HSE06 predicts that hydrogen interstitial defect in a-In-Sn-O, In/Sn = 5/1 (remark: a learned potential made the glass; not checked against measurements; the RPA puts such levels lower in energy) has a site-to-site standard deviation of the charge transition level ε(+1/-1) with the -1 state restricted to the hydride of 0.23 eV.
HSE06 gives interstitial H in amorphous In-Ga-Sn-O with an In:Ga:Sn atomic ratio of 4:1:1 (remark: a learned potential made the glass; not checked against measurements; the RPA puts such levels lower in energy) a site-to-site standard deviation of the charge transition level ε(+1/-1) with the -1 state restricted to the hydride of 0.25 eV.
HSE06 (relaxed in HSE06) predicts that an O vacancy holding one H in amorphous In-Sc oxide (In:Sc = 5:1) (remark: a learned potential made the glass; not checked against measurements; the RPA puts such levels lower in energy; some of its traps are shallow in r2SCAN, and may ionise in a larger cell; leaves out sites that trap nothing; at some sites another trap is over 1 eV lower) has a spread (1σ) of the +1/-1 defect transition level over sites of 0.35 eV and a standard deviation of the (+1/-1) charge transition level over sites, after any downhill hop in each charge state of 0.10 eV.
DD-PBE0 predicts that interstitial H in amorphous In-Sn-Zn-O with an In:Sn:Zn atomic ratio of 1:1:1 (remark: a learned potential made the glass; not checked against measurements; some of its traps are shallow in r2SCAN, and may ionise in a larger cell) has a spread (1σ) of the +1/-1 defect transition level over sites of 0.25 eV and a standard deviation of the (+1/-1) charge transition level over sites, after any downhill hop in each charge state of 0.27 eV.
HSE06 gives interstitial H in amorphous In-Si-Zn-O with an In:Si:Zn atomic ratio of 3:1:2 (remark: a learned potential made the glass; not checked against measurements; the RPA puts such levels lower in energy) a site-to-site standard deviation of the charge transition level ε(+1/-1) with the -1 state restricted to the hydride of 0.29 eV.
HSE06 gives V_O in amorphous In-Sn-Zn-O (In:Sn:Zn = 3:1:2 at. ratio) (remark: a learned potential made the glass; not checked against measurements; the RPA puts such levels lower in energy; some of its traps are shallow in r2SCAN, and may ionise in a larger cell; leaves out sites that trap nothing; at some sites another trap is over 1 eV lower) a spread (1σ) of the +2/0 defect transition level over sites of 0.25 eV, a standard deviation of the (+2/0) charge transition level over sites, after any downhill hop in each charge state of 0.28 eV and a standard deviation over sites of the +2/0 transition level, both charges at one site of 0.24 eV.
HISS gives oxygen interstitial defect in a-Ga-Zn-O, Ga/Zn = 1/1 (remark: a learned potential made the glass; not checked against measurements, and a related check on crystals missed) a spread (1σ) of the 0/-2 defect transition level over sites of 0.23 eV and a standard deviation of ε(0/-2) − E_VBM across sites of 0.24 eV.